First-principles data

Crystal & Space group & Functional & Free-carrier plasma frequency [eV] & rms Fermi velocity ⟨v_F²⟩^(1/2) [×10⁵ m/s] & ρ·λ [×10⁻¹⁶ Ω m²] & Minimum unscreened plasma frequency [eV] & ωp,max [eV] & Best-axis ρλ [×10⁻¹⁶ Ω m²] \\
\hline
Au7 Ca3 Pd2 & R-3m, No. 166 & DFT-r2SCAN & 4.47 & 6.77 & 18.0 & 3.88 & 4.74 & 16.7 \\
Ag1 Mn1 P2 Se6 & C2, No. 5 & r2SCAN+rVV10 & 1.23 & 1.91 & 66.9 & 1.14 & 1.35 & 57.0 \\
Ge2 La4 N1 & Cmce, No. 64 & DFT-r2SCAN & 2.21 & 2.97 & 32.1 & 2.00 & 2.42 & 25.7 \\
Ge3 Ir4 Y2 Zn1 & P-4m2, No. 115 & DFT-r2SCAN & 3.94 & 4.26 & 14.9 & 3.25 & 4.24 & 13.6 \\
La6 Mn1 Sb2 & P-62m, No. 189 & r2SCAN+rVV10 & 1.69 & 2.50 & 48.1 & 1.45 & 2.09 & 30.5 \\
Ga4 Mn1 Y1 & Cmcm, No. 63 & DFT-r2SCAN & 3.45 & 4.40 & 19.8 & 2.71 & 4.26 & 13.6 \\
Ni5CuZn6 & Cmmm & DFT-r2SCAN & 6.02 & 5.79 & 8.67 & 5.07 & 6.59 & 7.31 \\
Pu2ClF4 & R-3m & r2SCAN+U & 0.37 & 0.31 & 130 & 0.16 & 0.60 & 54.4 \\
In1 Sb2 Ti6 & P-62m, No. 189 & DFT-r2SCAN & 1.94 & 2.45 & 33.8 & 1.28 & 2.83 & 16.4 \\
Ag1 Al6 La2 Si4 & R-3m, No. 166 & DFT-r2SCAN & 3.77 & 6.60 & 23.7 & 1.63 & 4.48 & 17.0 \\
Lu3C2H & Immm & DFT-r2SCAN & 0.51 & 2.63 & 563 & 0.33 & 0.67 & 360 \\
Rh1 Ru2 Ta3 & P4/mmm, No. 123 & DFT-r2SCAN & 5.02 & 5.01 & 10.8 & 3.04 & 5.76 & 8.23 \\
BaCaGa2 & Cmcm & DFT-r2SCAN & 1.44 & 3.36 & 84.0 & 0.96 & 1.68 & 63.8 \\
CoNi6Al & P4/mmm & DFT-r2SCAN & 4.67 & 3.68 & 10.9 & 4.07 & 4.95 & 9.83 \\
Ag4 In1 Sr2 Zn3 & P-4m2, No. 115 & DFT-r2SCAN & 5.17 & 6.94 & 14.0 & 4.35 & 5.54 & 12.0 \\
Ni2 Sc2 Zn1 & Immm, No. 71 & DFT-r2SCAN & 4.24 & 4.27 & 12.5 & 2.89 & 5.75 & 7.56 \\